Calculated properties

## W₂MoN₃ [P6̄m2], (112̄0) facet, 8.5 Å film
PBEsol results
E_surf: 2.1 J/m2

## In [I4/mmm], (101) surface, 16.2 Å film
PBE results
E_surf: 0.3 J/m2
observed: In (I4/mmm): mean surface energy 0.63 J/m² (generally measured just below melting point)

## ordered W₀.₅Mo₀.₅ [Imma], (010) facet, 6.7 Å film
r²SCAN results
work function Φ: 4.8 eV

## HfZrTiN₃ [Imm2], (010) facet, 4.4 Å film
PBEsol results
remark: doubtful
mean density of states in a window of roughly ±0.2 eV centred on EF: 0.469 states/eV per atom

## silicon carbide [R3m], Bi atom occupying a Si lattice site (Bi_Si), under +2% of biaxial strain in the (111) plane, 1 in 16
r2SCAN+D4 results
remark: doubtful
net spin magnetisation per cell: 0.103 μ_B
largest atomic spin magnetic moment: 0.005 μ_B

## ordered MoSe₀.₅Te₁.₅ [P2₁/m]
LDA results
calculated width of the largest electronic gap close to EF: 0.581 eV
calculated E_gap (HOMO-LUMO): 0.581 eV

## BaSnS₂, (010) surface slab, about 12 Å thick, with Pb for the outermost Ba
HSE06@PBE results
E_vac − E_CBM: 2.9 eV

## RuIrBr₆ [P3̄1m], S atom occupying a Br lattice site (S_Br), 1 in 18
r2SCAN+rVV10 results
remark: doubtful: the average over energy may be far from the value at the Fermi level itself, and can even change the other way
mean density of states in a window of roughly ±0.4 eV centred on EF: 0.432 states/eV per atom